Computed values

## Si, Ti on a lattice site (Ti(Si)), lowest-energy configuration for each charge state
hybrid DFT (HSE06) results
variation in defect formation energy with Fermi level at the top of the valence band, charge state -1, isotropic volume change of -1.5%: 94 meV
variation in defect formation energy with Fermi level at the top of the valence band, charge state -1, isotropic volume change of +1.5%: -94 meV
ΔEf at -2% biaxial strain in the (001) plane, lowest-energy defect orientation, q = -1, EF = E_VBM: -49 meV
ΔEf at +2% biaxial strain in the (001) plane, lowest-energy defect orientation, q = -1, EF = E_VBM: -404 meV
change in defect formation energy at -1% strain under uniaxial stress along [110] for charge state -1, most favorable orientation, Fermi level at the VBM: -60 meV
change in defect formation energy at +1% strain under uniaxial stress along [110] for charge state -1, most favorable orientation, Fermi level at the VBM: -90 meV